transition-state theory on r2SCAN+rVV10 predicts that the reaction [C4H9S]* + HfI4 → I* + [C4H9S]HfI3 at a full inhibitor layer of butanethiol (bound by BuSH → C4H9S* + ½ H2; 6.1 per nm²), less one molecule per cell, on clean copper (111) surface (1.48 nm² cell, gas at 10 Pa) (remark: not checked against measurements; from a constrained structure, not a true saddle; with estimated vibrations) has a log10 of the prefactor of the reaction from the adsorbed state in s⁻¹ (250 °C) of 12.7, a log10 of the rate constant of the reaction from the adsorbed state in s⁻¹ (250 °C) of -0.4 and a log10 of the reaction probability per collision (250 °C) of -12.9.
transition-state theory on r2SCAN+rVV10 gives the reaction [C2H5S2]* + Ru(tmm)(CO)3 → [C2H5S2]Ru(tmm)(CO)2* + CO (Ru(tmm)(CO)3 = tricarbonyl(trimethylenemethane)ruthenium) at a full inhibitor layer of 1,2-ethanedithiol (bound by ethanedithiol + NH2* → C2H5S2* + NH3; 3.4 per nm²) on amorphous Si$_3$N$_4$ with 4.3×10¹⁴ cm⁻² NH$_2$ and 4.3×10¹⁴ cm⁻² NH (1.16 nm² cell, gas at 10 Pa) (remark: not checked against measurements; an unconfirmed saddle; its edge-sharing tetrahedra may be unusually reactive; one patch of a glass that a learned potential made; the reference layer relaxed to a lower form; the slab has a lower form; with estimated vibrations) a log10 of the reverse rate constant in s⁻¹ (250 °C) of 3.2 and a log10 of the reaction probability per collision (250 °C) of -16.2.
optB88-vdW//r2SCAN+rVV10 gives the reaction O-[C3H9Si]* + ZrCl4 → O-ZrCl3* + [C3H9Si]Cl at a full inhibitor layer of (dimethylamino)trimethylsilane (bound by SiMe3(NMe2) + H* → SiC3H9* + C2H7N; 2.5 per nm²) on amorphous HfO2 with 6.7 OH per nm² (1.19 nm² cell) (remark: not checked against measurements; one patch of a glass that a learned potential made) a transition-state energy (relative to the separated reactants) of -0.02 eV, an activation barrier (from the adsorbed state) of 1.10 eV, a reaction energy (from the separated reactants to the adsorbed products) of -1.27 eV and a reaction energy (from the separated reactants to the separated products) of -0.84 eV.
r2SCAN+rVV10 predicts that the reaction O-H* + Ru(tmm)(CO)3 → O-Ru(CO)3(tmm·H)* (Ru(tmm)(CO)3 = tricarbonyl(trimethylenemethane)ruthenium) at a full inhibitor layer of 3-hexyne (bound by hexyne + H* → C6H11*; 2.7 per nm²), less one molecule per cell, on amorphous WO$_3$ surface bearing 4.1 OH groups per square nanometer, a model of the native oxide on W metal (1.46 nm² cell) (remark: not checked against measurements; one patch of a glass that a learned potential made) has a transition-state energy (relative to the separated reactants) of 0.61 eV, an activation barrier (from the adsorbed state) of 1.34 eV, a shift of the transition-state energy by the inhibitor (inhibited less uninhibited surface, each at its best site) of 0.39 eV and a reaction energy (from the separated reactants to the adsorbed products) of -0.18 eV.